{"compound": "fluorite-type CoSi2", "method": "r2SCAN meta-GGA", "density of states N(E) averaged over approximately EF ± 0.2 eV [states/eV per atom]": 0.320, "average Fermi velocity [10⁵ m/s]": 7.997}
{"compound": "Al6NP5", "space_group": "C222", "method": "GGA-PBE", "calculated minimum direct band gap [eV]": 1.215}
{"compound": "Cr2CN", "space_group": "P-6m2", "system": "-1.5% axial strain in the [0001] direction", "method": "RPBE", "density of states N(E) averaged over approximately EF ± 0.2 eV [states/eV per atom]": 0.480}
{"compound": "Be2Cr", "space_group": "Fd-3m", "system": "pressurized to 9 GPa", "method": "SevenNet-l3i5 (machine-learned potential)", "G_Hill [GPa]": 51.12, "Hill Young's modulus EH [GPa]": 144.1, "elastic stiffness constant C11 [GPa]": 425.6, "elastic stiffness constant C12 [GPa]": 184.6, "elastic stiffness constant C44 [GPa]": 26.29}
{"compound": "Zn3InAlO6", "space_group": "R3m", "system": "(0001) biaxial strain, ε = -1%", "method": "HSEsol", "calculated minimum direct band gap [eV]": 2.969}
{"compound": "Fe3NiB2", "space_group": "Cmcm", "system": "(001) in-plane biaxial strain of +2%, no out-of-plane cell relaxation", "method": "PET-OMat-S (machine-learned potential)", "strain energy [meV/atom]": 11.48, "⟨σ∥⟩ (tension positive) [GPa]": 9.661}
{"compound": "Hf2Ge", "space_group": "I4/mcm", "system": "+1.5% biaxial strain in the (100) plane", "method": "r2SCAN meta-GGA", "density of states N(E) averaged over approximately EF ± 0.2 eV [states/eV per atom]": 0.350, "⟨σ∥⟩ (tension positive) [GPa]": 4.327}
{"compound": "VNbCN", "space_group": "P3m1", "system": "(0001) biaxial strain, ε = +1.5%", "method": "GGA-PBEsol", "mean atomic volume [Å³/atom]": 9.8}